hexagonal Ti₄C₂PS (space group P-6m2, hexagonal) by DFT (r2SCAN) → resistivity from phonons at 300 K (in the basal plane) 22.43 μΩ cm, resistivity from phonons at 300 K (along c) 36.95 μΩ cm, electron-phonon coupling constant λ 0.309, electrons' mean free path at 300 K 6.669 nm
trigonal MgRh₂ZnGa₂ (space group P-3m1, trigonal) by DFT (r2SCAN) → resistivity from phonons at 300 K (in the basal plane) 17.01 μΩ cm, resistivity from phonons at 300 K (along c) 27.34 μΩ cm, electron-phonon coupling constant λ 0.604, electrons' mean free path at 300 K 5.540 nm
rhombohedral Mg₂Ni₃In (space group R-3m, rhombohedral) by DFT (r2SCAN) → resistivity from phonons at 300 K (in the basal plane) 28.73 μΩ cm, resistivity from phonons at 300 K (along c) 13.15 μΩ cm, electron-phonon coupling constant λ 0.243, electrons' mean free path at 300 K 8.270 nm
rhombohedral SrAu₂Cd (space group R-3m, rhombohedral), on the lattice of SrAu2In by DFT (r2SCAN) → resistivity from phonons at 300 K (in the basal plane) 9.672 μΩ cm, resistivity from phonons at 300 K (along c) 34.77 μΩ cm, electron-phonon coupling constant λ 0.390, electrons' mean free path at 300 K 11.40 nm
rhombohedral Sc₂SeP (space group R-3m, rhombohedral) by DFT (r2SCAN) → resistivity from phonons at 300 K (in the basal plane) 15.30 μΩ cm, resistivity from phonons at 300 K (along c) 26.91 μΩ cm, electron-phonon coupling constant λ 0.262, electrons' mean free path at 300 K 9.081 nm
hexagonal HfZrTiN₃ (space group P-6m2, hexagonal) by DFT (r2SCAN) → resistivity from phonons at 300 K (in the basal plane) 43.24 μΩ cm, resistivity from phonons at 300 K (along c) 14.71 μΩ cm, electron-phonon coupling constant λ 0.432, electrons' mean free path at 300 K 6.532 nm
YScCd (space group I4mm) by DFT (r2SCAN) (remark: doubtful) → resistivity from phonons at 300 K (in the basal plane) 120.3 μΩ cm, resistivity from phonons at 300 K (along c) 163.7 μΩ cm, electron-phonon coupling constant λ 1.270, electrons' mean free path at 300 K 1.488 nm
hexagonal HfNbN₂ (space group P-6m2, hexagonal), 3 + 3 superlattice by DFT (r2SCAN) → resistivity from phonons at 300 K (in the basal plane) 58.28 μΩ cm, resistivity from phonons at 300 K (along c) 86.62 μΩ cm, electron-phonon coupling constant λ 0.458, electrons' mean free path at 300 K 5.457 nm
trigonal CaLaAg₂As₂ (space group P-3m1, trigonal), on the lattice of CaLaPd2As2 by DFT (PBEsol) → resistivity from phonons at 300 K (in the basal plane) 57.10 μΩ cm, resistivity from phonons at 300 K (along c) 131.2 μΩ cm, electron-phonon coupling constant λ 0.428, electrons' mean free path at 300 K 4.182 nm
rhombohedral SrPd₂Ga (space group R-3m, rhombohedral) by DFT (r2SCAN) → resistivity from phonons at 300 K (in the basal plane) 8.566 μΩ cm, resistivity from phonons at 300 K (along c) 54.07 μΩ cm, electron-phonon coupling constant λ 0.383, electrons' mean free path at 300 K 9.983 nm
copper (Cu), +2% uniaxial strain along [001], other dimensions held by DFT (r2SCAN) → resistivity from phonons at 300 K (in the basal plane) 1.790 μΩ cm, resistivity from phonons at 300 K (along c) 1.780 μΩ cm, electron-phonon coupling constant λ 0.133, electrons' mean free path at 300 K 38.65 nm [observed: unstrained Cu (Fm-3m): electron–phonon coupling constant 0.08 (femtosecond pump-probe reflectivity); unstrained Cu (fcc, Fm-3m): resistivity 1.7 μΩ cm (bulk)]
Sr2CaZn (space group P4mm) by DFT (r2SCAN) → resistivity from phonons at 300 K (in the basal plane) 30.29 μΩ cm, resistivity from phonons at 300 K (along c) 21.31 μΩ cm, electron-phonon coupling constant λ 0.251
hexagonal ZrPdGe (space group P6₃mc, hexagonal) by DFT (r2SCAN) (remark: doubtful) → resistivity from phonons at 300 K (in the basal plane) 51.04 μΩ cm, resistivity from phonons at 300 K (along c) 126.8 μΩ cm, electron-phonon coupling constant λ 0.368, electrons' mean free path at 300 K 19.14 nm
tetragonal Pd₂AuAl₃ (space group P4/mmm, tetragonal), on the lattice of Pd2NiAl3 by DFT (PBEsol) → resistivity from phonons at 300 K (in the basal plane) 6.105 μΩ cm, resistivity from phonons at 300 K (along c) 7.194 μΩ cm, electron-phonon coupling constant λ 0.342, electrons' mean free path at 300 K 18.34 nm
Ti3Mo2Ni (space group P4/mmm), on the lattice of Ti3Mo2Al by DFT (PBEsol) → resistivity from phonons at 300 K (in the basal plane) 33.63 μΩ cm, resistivity from phonons at 300 K (along c) 57.78 μΩ cm, electron-phonon coupling constant λ 0.870, electrons' mean free path at 300 K 2.329 nm
tetragonal YTaGe (space group P4/nmm, tetragonal), on the lattice of YZrGe by DFT (PBEsol) → resistivity from phonons at 300 K (in the basal plane) 61.29 μΩ cm, resistivity from phonons at 300 K (along c) 126.7 μΩ cm, electron-phonon coupling constant λ 0.449, electrons' mean free path at 300 K 2.775 nm
rhombohedral La₂Al₂Te (space group R-3m, rhombohedral) by DFT (r2SCAN) → resistivity from phonons at 300 K (in the basal plane) 56.41 μΩ cm, resistivity from phonons at 300 K (along c) 81.46 μΩ cm, electron-phonon coupling constant λ 0.383, electrons' mean free path at 300 K 5.056 nm
trigonal In₂AlP₃ (space group P-3m1, trigonal) by DFT (PBEsol) → resistivity from phonons at 300 K (in the basal plane) 44.48 μΩ cm, resistivity from phonons at 300 K (along c) 41.66 μΩ cm, electron-phonon coupling constant λ 1.009, electrons' mean free path at 300 K 2.950 nm
hexagonal YTiPt₄Al₂ (space group P-6m2, hexagonal), on the lattice of YScPt4Al2 by DFT (r2SCAN) → resistivity from phonons at 300 K (in the basal plane) 25.78 μΩ cm, resistivity from phonons at 300 K (along c) 80.09 μΩ cm, electron-phonon coupling constant λ 0.422, electrons' mean free path at 300 K 5.032 nm
tetragonal Ti₂V₂Au (space group I4/mmm, tetragonal) by DFT (r2SCAN) → resistivity from phonons at 300 K (in the basal plane) 43.56 μΩ cm, resistivity from phonons at 300 K (along c) 76.08 μΩ cm, electron-phonon coupling constant λ 0.749, electrons' mean free path at 300 K 2.439 nm
tetragonal NbWAl (space group I4mm, tetragonal), on the lattice of VWAl by DFT (r2SCAN) → resistivity from phonons at 300 K (in the basal plane) 35.68 μΩ cm, resistivity from phonons at 300 K (along c) 28.43 μΩ cm, electron-phonon coupling constant λ 0.451, electrons' mean free path at 300 K 4.939 nm
Zr2TiVN4 (space group P3m1) by DFT (r2SCAN) → resistivity from phonons at 300 K (in the basal plane) 163.0 μΩ cm, resistivity from phonons at 300 K (along c) 50.67 μΩ cm, electron-phonon coupling constant λ 0.893, electrons' mean free path at 300 K 1.931 nm
tetragonal LaAuZn₂Sn (space group I4mm, tetragonal), on the lattice of SrAuZn2Sn by DFT (r2SCAN) → resistivity from phonons at 300 K (in the basal plane) 28.04 μΩ cm, resistivity from phonons at 300 K (along c) 33.86 μΩ cm, electron-phonon coupling constant λ 0.616, electrons' mean free path at 300 K 5.848 nm
hexagonal Zr₂S (space group P6₃/mmc, hexagonal) by DFT (r2SCAN) → resistivity from phonons at 300 K (in the basal plane) 59.20 μΩ cm, resistivity from phonons at 300 K (along c) 39.60 μΩ cm, electron-phonon coupling constant λ 0.303, electrons' mean free path at 300 K 5.507 nm
NiAs-type scandium monotelluride by DFT (r2SCAN) → resistivity from phonons at 300 K (in the basal plane) 62.50 μΩ cm, resistivity from phonons at 300 K (along c) 27.25 μΩ cm, electron-phonon coupling constant λ 0.334, electrons' mean free path at 300 K 4.795 nm
BaSrCu2As2 (space group P-3m1), on the lattice of BaSrPt2As2 by DFT (PBEsol) (remark: doubtful) → resistivity from phonons at 300 K (in the basal plane) 61.60 μΩ cm, resistivity from phonons at 300 K (along c) 418.8 μΩ cm, electron-phonon coupling constant λ 0.201, electrons' mean free path at 300 K 8.355 nm
rhombohedral BaPdAgGa (space group R3m, rhombohedral) by DFT (r2SCAN) → resistivity from phonons at 300 K (in the basal plane) 18.18 μΩ cm, resistivity from phonons at 300 K (along c) 158.1 μΩ cm, electron-phonon coupling constant λ 0.568, electrons' mean free path at 300 K 5.678 nm
tetragonal YRu₂GeSi (space group I4mm, tetragonal) by DFT (r2SCAN) → resistivity from phonons at 300 K (in the basal plane) 22.51 μΩ cm, resistivity from phonons at 300 K (along c) 12.52 μΩ cm, electron-phonon coupling constant λ 0.294, electrons' mean free path at 300 K 8.396 nm
tetragonal tricopper silicide (Cu₃Si) (space group P4/mmm, tetragonal) by DFT (PBEsol) → resistivity from phonons at 300 K (in the basal plane) 5.183 μΩ cm, resistivity from phonons at 300 K (along c) 5.156 μΩ cm, electron-phonon coupling constant λ 0.269, electrons' mean free path at 300 K 15.29 nm [observed: Cu3Si (phase not stated): resistivity 53 μΩ cm (film, 293 K)]
TiPtSi (space group P63mc), on the lattice of TiCoSi by DFT (r2SCAN) → resistivity from phonons at 300 K (in the basal plane) 32.12 μΩ cm, resistivity from phonons at 300 K (along c) 53.27 μΩ cm, electron-phonon coupling constant λ 0.302, electrons' mean free path at 300 K 10.07 nm
tetragonal Sc₂NbSi₂ (space group P4/mbm, tetragonal) by DFT (r2SCAN) → resistivity from phonons at 300 K (in the basal plane) 47.23 μΩ cm, resistivity from phonons at 300 K (along c) 36.74 μΩ cm, electron-phonon coupling constant λ 0.392, electrons' mean free path at 300 K 4.339 nm
NiAs-type TiAs (space group P63/mmc), at 4 GPa by DFT (PBEsol) → resistivity from phonons at 300 K (in the basal plane) 47.65 μΩ cm, resistivity from phonons at 300 K (along c) 24.51 μΩ cm, electron-phonon coupling constant λ 0.347, electrons' mean free path at 300 K 3.677 nm